DFT results

Within r²SCAN, Mn substituting for Ir at the Σ3 (111)[1-10] symmetric tilt grain boundary in CsCl-type IrAl (one solute atom per 0.62 nm²) (remark: not checked against measurements; a lower, rearranged form isn't counted; the fracture surfaces are metastable) is found to have a Rice-Wang change in the work of separation per solute atom (negative if embrittling) (solute at its most stable site on either fracture surface) of -1.32 eV, a change in the work of separation per area (solute at its most stable site on either fracture surface) of -0.34 J/m² and a free-surface segregation energy from a substitutional site in bulk IrAl (negative if bound) (solute at its most stable site on either fracture surface) of -1.27 eV.
Within GGA-PBEsol, Cu substituting for Al at the Σ5 (310)[001] symmetric tilt grain boundary in CsCl-type NiAl (one solute atom per 0.78 nm²) (remark: not checked against measurements) is found to have a Rice-Wang change in the work of separation per solute atom (negative if embrittling) (solute at its most stable site on either fracture surface) of 0.26 eV.
interstitial C at the coincidence interface of Si-terminated CoSi2(111) with β-Si3N4(0001) (one solute atom per 0.49 nm², matched at 4:1 surface cells, rotated by 0°, Si3N4 strained by -1.2% and -1.2%) was studied in RPBE (remark: the same calculation in r2SCAN missed its lab check; an idealized interface, with no sites tried inside the Si3N4; the fracture surfaces are metastable; includes a transfer of charge that parted faces wouldn't have), where its Rice-Wang change in the work of separation per solute atom (negative if embrittling) (solute on the Si3N4 fracture surface) equals -0.50 eV.
Within RPBE, Ge at the Σ9 symmetric tilt grain boundary with [1-10] tilt axis and (221) habit plane in fcc Cu (one solute atom per 0.77 nm²) (remark: only its sign in r2SCAN was checked against measurements) is found to have a Rice-Wang change in the work of separation per solute atom (negative if embrittling) (solute at its most stable site on either fracture surface) of -0.49 eV.
Within RPBE, N at the Rh(111)/TiN(111) coincidence interface with Ti-terminated TiN (one solute atom per 1.00 nm², matched at 16:13 surface cells, rotated by 13.9°, TiN strained by -0.4% and -0.4%) (remark: the same calculation in r2SCAN missed its lab check; an idealized interface, with no sites tried inside the TiN; the conductor would break within itself first) is found to have a Rice-Wang change in the work of separation per solute atom (negative if embrittling) (solute on the TiN fracture surface) of -2.34 eV.
sigma-9 (114)[1-10] symmetric tilt grain boundary in bcc Mo containing Pd (one solute atom per 0.84 nm²) was studied in RPBE (remark: only its sign in r2SCAN was checked against measurements), where its Rice-Wang change in the work of separation per solute atom (negative if embrittling) (solute at its most stable site on either fracture surface) equals -1.02 eV.
Within r²SCAN, B at the symmetric [1-100] tilt grain boundary with (11-21) boundary plane in hcp Ru (one solute atom per 0.84 nm²) (remark: only its sign was checked against measurements; the host has moments that may be an artifact) is found to have a Rice-Wang change in the work of separation per solute atom (negative if embrittling) (solute at its most stable site on either fracture surface) of -1.55 eV and a change in the work of separation per area (solute at its most stable site on either fracture surface) of -0.30 J/m².
interstitial H at the coincidence interface of tetragonal MoSi2(110) with β-Si3N4(0001) (one solute atom per 0.53 nm², matched at 3:1 surface cells, rotated by 29.9°, Si3N4 strained by 3.1% and 2.8%) was studied in GGA-PBEsol (remark: the same calculation in r2SCAN missed its lab check; an idealized interface, with no sites tried inside the Si3N4; the fracture surfaces are metastable; includes a transfer of charge that parted faces wouldn't have), where its Rice-Wang change in the work of separation per solute atom (negative if embrittling) (solute on the Si3N4 fracture surface) equals -0.56 eV.
interstitial H at the coincidence interface of tetragonal MoSi2(110) with Si-terminated 3C-SiC(111) (one solute atom per 0.71 nm², matched at 4:9 surface cells, rotated by 0.1°, SiC strained by -2% and -2.3%) was studied in r²SCAN (remark: this method missed its lab check; an idealized interface, with no sites tried inside the SiC), where its Rice-Wang change in the work of separation per solute atom (negative if embrittling) (solute on the MoSi2 fracture surface) equals -0.21 eV and its change in the work of separation per area (solute on the MoSi2 fracture surface) equals -0.05 J/m².
Within r²SCAN, B interstitial at the coincidence-site-lattice interface between Al3Sc(111) and N-terminated TaN(0001) with the WC structure (one solute atom per 0.87 nm², matched at 1:4 surface cells, rotated by 0°, TaN strained by -1.6% and -1.6%) (remark: this method missed its lab check; an idealized interface, with no sites tried inside the TaN; the conductor would break within itself first; the fracture surfaces are metastable) is found to have a Rice-Wang change in the work of separation per solute atom (negative if embrittling) (solute on the Al3Sc fracture surface) of -1.24 eV and a change in the work of separation per area (solute on the Al3Sc fracture surface) of -0.23 J/m².
Ta at the coincidence interface of Ru(0001) with Si-terminated 3C-SiC(111) (one solute atom per 0.76 nm², matched at 4:3 surface cells, rotated by 30°, SiC strained by 1.4% and 1.4%) was studied in GGA-PBEsol (remark: the same calculation in r2SCAN missed its lab check; an idealized interface, with no sites tried inside the SiC; a lower, rearranged form on a fracture surface isn't counted), where its Rice-Wang change in the work of separation per solute atom (negative if embrittling) (solute on the Ru fracture surface) equals 0.58 eV.
Re at the Mo(110)/β-Si3N4(0001) coincidence interface (one solute atom per 1.05 nm², matched at 15:2 surface cells, rotated by 19.5°, Si3N4 strained by 3.6% and 1.5%) was studied in RPBE (remark: the same calculation in r2SCAN missed its lab check; an idealized interface, with no sites tried inside the Si3N4; the fracture surfaces are metastable), where its Rice-Wang change in the work of separation per solute atom (negative if embrittling) (solute on the Mo fracture surface) equals 0.38 eV.